First-principles data

crystal & symmetry & case & functional & net magnetic moment [μB/atom] \\
\hline
S2 V1 & - & ultrathin sheet, bilayer, one layer rotated by 180°, S directly above S & GGA-PBEsol & 0.20 \\
rutile VO$_2$ & - & - & GGA-PBEsol & 0.33 \\
Fe1 Pb2 Se2 Te1 & P3m1 & - & HSE & 0.66 \\
B1 Co2 Fe1 Sn1 & P4/mmm & - & GGA-PBE & 0.28 \\
MnCuCdAl & P4mm & - & r²SCAN & 0.78 \\
PdRuCo8 & P2/c & 2 + 2 superlattice & GGA-PBEsol & 1.32 \\
Bi2ScFeO6 & R3 & 1 + 1 superlattice & GGA-PBE & 0.50 \\
Cu1 Ni1 Rh1 & Imm2 & - & DFT-LDA & 0.33 \\
Fe1 Ni2 Pd1 & P4/mmm & - & GGA-PBEsol & 1.16 \\
Cu3 Mn3 Sn2 & P$\bar{3}$m1 & superlattice, 2/2 stacking & GGA-PBE & 1.05 \\
CoO2 & - & sheet, two layers, parallel, O over Co & LDA+U & 0.33 \\
hexagonal FeTe & P63/mmc & - & GGA-PBE & 0.74 \\